## amorphous In-Zn oxide (In:Zn = 1:2), O atom (bonded to 2 In and 2 Zn; 3.68 Å from the defect) at interstitial H (charge -1; as a hydroxyl; nearest metals Zn at 2.2 Å, Zn at 2.4 Å, Zn at 2.5 Å, Zn at 2.5 Å and Zn at 2.6 Å)
DFT (r2SCAN) results
remark: not checked against measurements; a learned potential made the glass; it may ionize in a larger cell; metals trap two of the electrons, and in HSE06 such forms are almost never as stable as charge +1; includes a lasting rearrangement of the glass; without the cell's charged background, about 0.2 eV higher per unit of positive charge; with the core hole its sign may differ
O 1s XPS binding energy shift (initial-state approximation) referenced to the mean of all O sites in the defect-free film: 0.35 eV
defect-induced initial-state shift in the O 1s binding energy of the same atom: -0.15 eV

## amorphous In-Zn-O with In:Zn = 1:5, O atom (bonded to 4 Zn; 2.01 Å from the defect) at interstitial H (charge +1; as a hydroxyl; nearest metals In at 2.5 Å, Zn at 2.5 Å, Zn at 2.6 Å, Zn at 2.8 Å and Zn at 2.8 Å)
DFT (r2SCAN) results
remark: not checked against measurements; a learned potential made the glass; includes a lasting rearrangement of the glass; without the cell's charged background, about 0.2 eV higher per unit of positive charge; with the core hole its sign may differ
O 1s XPS binding energy shift (initial-state approximation) referenced to the mean of all O sites in the defect-free film: -0.17 eV
defect-induced initial-state shift in the O 1s binding energy of the same atom: 0.25 eV

## amorphous In-Ga-O with In:Ga = 2:1, O atom (of a hydroxyl; neighbours In at 2.15 Å (which has 6 O), In at 2.16 Å (6 O); H at 0.969 Å; 0.97 Å from the defect) at interstitial H (charge +1; as a hydroxyl; nearest metals In at 2.5 Å, In at 2.6 Å, In at 2.8 Å, Ga at 2.9 Å and In at 3.0 Å)
DFT (r2SCAN) results
remark: not checked against measurements; a learned potential made the glass; includes a lasting rearrangement of the glass; without the cell's charged background, about 0.2 eV higher per unit of positive charge; with the core hole its sign may differ
O 1s XPS binding energy shift (initial-state approximation) referenced to the mean of all O sites in the defect-free film: 0.81 eV
defect-induced initial-state shift in the O 1s binding energy of the same atom: 0.93 eV

## amorphous In-Ga-O with In:Ga = 1:2, O atom (bonded to 3 Ga; 2.18 Å from the defect) at an O vacancy holding two H (charge +2; as one H on metal and a hydroxyl; the missing O was bonded to 3 Ga; nearest metals Ga at 1.8 Å, Ga at 2.3 Å, Ga at 2.7 Å, Ga at 3.0 Å and Ga at 3.0 Å)
DFT (r2SCAN) results
remark: not checked against measurements; a learned potential made the glass; without the cell's charged background, about 0.2 eV higher per unit of positive charge; with the core hole its sign may differ
O 1s XPS binding energy shift (initial-state approximation) referenced to the mean of all O sites in the defect-free film: 0.68 eV
defect-induced initial-state shift in the O 1s binding energy of the same atom: 0.22 eV

## amorphous In-Ga-O with In:Ga = 1:5, O atom (bonded to 3 Ga; 2.26 Å from the defect) at interstitial H (charge -1; as H on metal; nearest metals Ga at 1.6 Å, Ga at 1.9 Å, Ga at 2.6 Å, Ga at 2.9 Å and Ga at 3.0 Å)
DFT (r2SCAN) results
remark: not checked against measurements; a learned potential made the glass; usually not the lowest form at this charge; without the cell's charged background, about 0.2 eV higher per unit of positive charge; with the core hole its sign may differ
O 1s XPS binding energy shift (initial-state approximation) referenced to the mean of all O sites in the defect-free film: -0.10 eV
defect-induced initial-state shift in the O 1s binding energy of the same atom: -0.18 eV

## In-Ga-Zn oxide (amorphous, 10:1:1 metal atomic ratio), O atom (bonded to 4 In; 3.23 Å from the defect) at an O vacancy holding two H (charge 0; as two H on metals; the missing O was bonded to 3 In and 1 Ga; nearest metals Ga at 1.8 Å, In at 2.3 Å, In at 2.4 Å, In at 2.5 Å and In at 3.6 Å)
DFT (r2SCAN) results
remark: not checked against measurements; a learned potential made the glass; includes a lasting rearrangement of the glass; with the core hole its sign may differ
O 1s XPS binding energy shift (initial-state approximation) referenced to the mean of all O sites in the defect-free film: 0.15 eV
defect-induced initial-state shift in the O 1s binding energy of the same atom: 0.19 eV

## In-Ga-Zn oxide (amorphous, 2:3:1 metal atomic ratio), O atom (bonded to 1 In and 3 Ga; 4.00 Å from the defect) at an O vacancy (charge +2; the missing O was bonded to 2 In and 2 Ga; nearest metals Ga at 2.2 Å, In at 2.4 Å, In at 2.5 Å, Ga at 3.0 Å and Ga at 3.3 Å)
DFT (r2SCAN) results
remark: not checked against measurements; a learned potential made the glass; without the cell's charged background, about 0.2 eV higher per unit of positive charge; with the core hole its sign may differ
O 1s XPS binding energy shift (initial-state approximation) referenced to the mean of all O sites in the defect-free film: 0.29 eV
defect-induced initial-state shift in the O 1s binding energy of the same atom: -0.01 eV

## In-Ga-Zn oxide (amorphous, 5:1:6 metal atomic ratio), O atom (bonded to 3 In and 1 Zn; 2.44 Å from the defect) at an O vacancy (charge 0; the missing O was bonded to 3 In and 1 Zn; nearest metals Zn at 1.6 Å, In at 2.1 Å, In at 2.3 Å, In at 2.8 Å and In at 2.9 Å)
DFT (r2SCAN) results
remark: not checked against measurements; a learned potential made the glass; with the core hole its sign may differ
O 1s XPS binding energy shift (initial-state approximation) referenced to the mean of all O sites in the defect-free film: 0.28 eV
defect-induced initial-state shift in the O 1s binding energy of the same atom: 0.26 eV

## amorphous In-Zn oxide (In:Zn = 1:3), O atom (bonded to 4 Zn; 3.46 Å from the defect) at interstitial H (charge -1; as a hydroxyl; nearest metals In at 2.5 Å, Zn at 2.5 Å, Zn at 2.6 Å, Zn at 2.6 Å and Zn at 2.7 Å)
DFT (r2SCAN) results
remark: not checked against measurements; a learned potential made the glass; it may ionize in a larger cell; metals trap two of the electrons, and in HSE06 such forms are almost never as stable as charge +1; includes a lasting rearrangement of the glass; without the cell's charged background, about 0.2 eV higher per unit of positive charge; with the core hole its sign may differ
O 1s XPS binding energy shift (initial-state approximation) referenced to the mean of all O sites in the defect-free film: -0.10 eV
defect-induced initial-state shift in the O 1s binding energy of the same atom: -0.11 eV

## amorphous In-Ga-Zn oxide (In:Ga:Zn = 3:1:1), O atom (bonded to 4 In; to 3 In without the defect; 3.55 Å from the defect) at interstitial H (charge -1; as a hydroxyl; nearest metals Zn at 2.5 Å, In at 2.6 Å, In at 2.6 Å, Ga at 2.6 Å and In at 2.9 Å)
DFT (r2SCAN) results
remark: not checked against measurements; a learned potential made the glass; metals trap two of the electrons, and in HSE06 such forms are almost never as stable as charge +1; includes a lasting rearrangement of the glass; without the cell's charged background, about 0.2 eV higher per unit of positive charge; with the core hole its sign may differ
O 1s XPS binding energy shift (initial-state approximation) referenced to the mean of all O sites in the defect-free film: -0.06 eV
defect-induced initial-state shift in the O 1s binding energy of the same atom: 0.08 eV

## amorphous Ga2O3, O atom (bonded to 3 Ga; 2.38 Å from the defect) at interstitial H (charge -1; as H on metal; nearest metals Ga at 1.5 Å, Ga at 2.2 Å, Ga at 2.7 Å, Ga at 2.8 Å and Ga at 2.9 Å)
DFT (r2SCAN) results
remark: not checked against measurements; a learned potential made the glass; usually not the lowest form at this charge; without the cell's charged background, about 0.2 eV higher per unit of positive charge; with the core hole its sign may differ
O 1s XPS binding energy shift (initial-state approximation) referenced to the mean of all O sites in the defect-free film: 0.04 eV
defect-induced initial-state shift in the O 1s binding energy of the same atom: -0.11 eV

## In-Ga-Zn oxide (amorphous, 5:1:3 metal atomic ratio), O atom (of a hydroxyl; neighbours Zn at 2.06 Å (which has 4 O), Zn at 2.09 Å (4 O), In at 2.27 Å (4 O); H at 0.987 Å; 0.99 Å from the defect) at an O vacancy holding two H (charge +2; as one H on metal and a hydroxyl; the missing O was bonded to 2 In, 1 Ga and 1 Zn; nearest metals In at 2.2 Å, Zn at 2.2 Å, In at 2.3 Å, Ga at 2.3 Å and In at 3.4 Å)
DFT (r2SCAN) results
remark: not checked against measurements; a learned potential made the glass; without the cell's charged background, about 0.2 eV higher per unit of positive charge; with the core hole its sign may differ
O 1s XPS binding energy shift (initial-state approximation) referenced to the mean of all O sites in the defect-free film: 1.02 eV
defect-induced initial-state shift in the O 1s binding energy of the same atom: 1.35 eV

## amorphous In-Ga-Zn oxide (In:Ga:Zn = 2:1:3), O atom (bonded to 2 In and 2 Zn; 3.63 Å from the defect) at an O vacancy holding two H (charge +2; as one H on metal and a hydroxyl; the missing O was bonded to 3 In and 1 Zn; nearest metals In at 2.0 Å, Zn at 2.3 Å, In at 2.4 Å, In at 2.8 Å and Zn at 2.8 Å)
DFT (r2SCAN) results
remark: not checked against measurements; a learned potential made the glass; without the cell's charged background, about 0.2 eV higher per unit of positive charge; with the core hole its sign may differ
O 1s XPS binding energy shift (initial-state approximation) referenced to the mean of all O sites in the defect-free film: -0.06 eV
defect-induced initial-state shift in the O 1s binding energy of the same atom: -0.03 eV

## amorphous In-Ga oxide (In:Ga = 1:1), O atom (bonded to 2 In and 1 Ga; 2.53 Å from the defect) at interstitial H (charge -1; as H on metal; nearest metals In at 1.7 Å, Ga at 2.7 Å, In at 2.8 Å, Ga at 2.8 Å and Ga at 3.4 Å)
DFT (r2SCAN) results
remark: not checked against measurements; a learned potential made the glass; usually not the lowest form at this charge; without the cell's charged background, about 0.2 eV higher per unit of positive charge; with the core hole its sign may differ
O 1s XPS binding energy shift (initial-state approximation) referenced to the mean of all O sites in the defect-free film: 0.10 eV
defect-induced initial-state shift in the O 1s binding energy of the same atom: 0.28 eV

## amorphous Ga-Zn-O with Ga:Zn = 1:2, O atom (bonded to 2 Ga and 2 Zn; 3.27 Å from the defect) at an O vacancy (charge 0; the missing O was bonded to 2 Ga and 1 Zn; nearest metals Zn at 1.5 Å, Ga at 1.9 Å, Ga at 2.4 Å, Zn at 3.2 Å and Zn at 3.4 Å)
DFT (r2SCAN) results
remark: not checked against measurements; a learned potential made the glass; with the core hole its sign may differ
O 1s XPS binding energy shift (initial-state approximation) referenced to the mean of all O sites in the defect-free film: -0.32 eV
defect-induced initial-state shift in the O 1s binding energy of the same atom: -0.23 eV

## amorphous Ga-Zn-O with Ga:Zn = 1:1, O atom (bonded to 2 Ga and 1 Zn; 3.22 Å from the defect) at interstitial H (charge -1; as a hydroxyl; nearest metals Zn at 2.5 Å, Zn at 2.6 Å, Zn at 3.0 Å, Ga at 3.0 Å and Zn at 3.2 Å)
DFT (r2SCAN) results
remark: not checked against measurements; a learned potential made the glass; metals trap two of the electrons; without the cell's charged background, about 0.2 eV higher per unit of positive charge; with the core hole its sign may differ
O 1s XPS binding energy shift (initial-state approximation) referenced to the mean of all O sites in the defect-free film: -0.05 eV
defect-induced initial-state shift in the O 1s binding energy of the same atom: -0.01 eV